Computed values

crystal; space group; functional; magnetic moment [μB per atom]
Ca1 Sn1 Zn1; P-6m2; r2SCAN; 0.00
YbF2; Fm-3m; r2SCAN; 0.00
AuIn2; Fm-3m; r2SCAN; 0.00
In2 Ir1 Mg1; P42/mnm; r2SCAN; 0.00
Pt1 Sr2; Fm-3m; r2SCAN; 0.00
Hg3 S1 Se3 Tl2; Cc; r2SCAN+rVV10; 0.00
Ni2 P2 U3; C2/m; r2SCAN; 1.07
Fe6 Ge6 Sc1; P6/mmm; r2SCAN; 0.00
Be4 Co1 S5; I-4; r2SCAN; 0.00
Cl6 Fe1 Rb2; Fm-3m; r2SCAN+U; 0.44
α-Cs2MoO4; -; r2SCAN+U; 0.00
Ni2 Pa3; R-3; r2SCAN; 0.00